{"compound": "non-crystalline SiO2 with 4.1 surface OH groups per square nanometer", "system": "reaction O-[C5H13O2Si]* + HfCp(NMe2)3 → O-Hf(C5H5)(NMe2)2* + [C5H13O2Si]NMe2 (HfCp(NMe2)3 = (cyclopentadienyl)tris(dimethylamido)hafnium) at a full inhibitor layer of trimethoxy(propyl)silane (bound by Si(nPr)(OMe)3 + H* → SiC5H13O2* + CH4O; 2.8 per nm²), less one molecule per cell,, in-plane cell area 1.45 nm²", "method": "rev-vdW-DF2//r²SCAN+rVV10", "remark": "not checked against measurements; one patch of a glass that a learned potential made; the slab has a lower form", "reaction energy (from the separated reactants to the adsorbed products) [eV]": 1.05}
{"compound": "dissociation of adsorbed cyclo[CH2CH2CH2CH2CH2CH2CHCH] into cyclo[CH2CH2CH2CHCH2CH2CHCH]* and H* on Ir(211)", "method": "r²SCAN+rVV10//rev-vdW-DF2", "remark": "not checked against measurements", "reaction energy (each species adsorbed separately) [eV]": -0.49}
{"compound": "the reaction CH2C(C)CCHCHC* → CCHCHC* + CH2CC* on Ru(0001)", "method": "rev-vdW-DF2", "remark": "not checked against measurements", "reaction energy (each species adsorbed separately) [eV]": -0.33}
{"compound": "reaction cyclo[CH(SiH)CHCHCHCH]* → (Cp)* + SiH* on Ni/Si-terminated NiSi(111)", "method": "RPBE//rev-vdW-DF2", "remark": "not checked against measurements", "reaction energy (each species adsorbed separately) [eV]": -1.04}